Computed values

Sn<sub>3</sub>Ge<sub>3</sub>Si<sub>2</sub> [No. 156] was studied in DFT-PBE, where its formation energy equals 0.14 eV per atom.

Within DFT (LDA), Co<sub>7</sub>Ta<sub>4</sub>Ge<sub>6</sub> [No. 229] (remark: doubtful: it includes the strain energy of another functional's geometry) is found to have a formation energy of -0.39 eV per atom.

Within BLYP, CuScF2I2 [P4mm] (remark: doubtful: it includes the strain energy of another functional's geometry) is found to have a formation energy of -2.02 eV per atom.

Within DFT-PBE, RhPtCuAl3 [Pmmm] (remark: doubtful: it includes the strain energy of another functional's geometry) is found to have a formation energy of -0.43 eV per atom.